Computed values

compound; space group; system; theory; remark; result
GaAl2P3; C2221; (110) surface, 15.5 Å film; HSE06 hybrid DFT; -; surface energy per unit area 1.66 J/m2
beta-TaLi3O4; C2/c; O-site S (SO) (site 4 of 4), substituted fraction x = 1/16; HSE06 hybrid DFT; doubtful: it includes the strain energy of another functional's geometry; substitutional energy 3.81 eV
NbSi; P213; -; HSE12s+SOC; -; calculated electronic band gap 0.00 eV
Ga4Co5Mg (110) surface; P4/mmm; 8.1-Å-thick slab; DFT (PBEsol); doubtful; maximum local spin moment 0.785 Bohr magnetons
Sr2In2O5; -; (100) film, about 14 Å thick (on the ordered crystal's own axes); HSE06 hybrid DFT; -; calculated lowest direct bandgap 3.190 eV
CrGe (10-10) surface; P6/mmm; 10.0-Å-thick slab; HISS; -; calculated electronic band gap 0.00 eV
Ti7Sn4; R-3m; (10-11) surface, 14.3 Å film; DFT-LDA; -; E_vac − EF 3.94 eV
Sn3AuSb2; I4/mmm; neutral missing Au atom (VAu), 30-atom cell, chemical potentials of the pure elements; BEEF-vdW; doubtful: it includes the strain energy of another functional's geometry; energy of formation 0.55 eV
Ta5HfC5; C2/m; neutral N in an interstitial position (N_i), 33-atom cell, chemical potentials of the pure elements; r2SCAN meta-GGA; -; energy of formation -1.68 eV
HgCsBrI2 (010) surface; P21/m; 10.1-Å-thick slab; r2SCAN meta-GGA; -; surface energy per unit area 0.08 J/m2
Pt7ZnV; Imm2; -; HISS; -; volume per atom 14.5 Å³/atom
SnSi2N4; Cc; neutral missing Sn atom (VSn), 28-atom supercell; LAK; -; "calculated largest gap near EF 1.062 eV; calculated energy gap between occupied and unoccupied states 0.997 eV"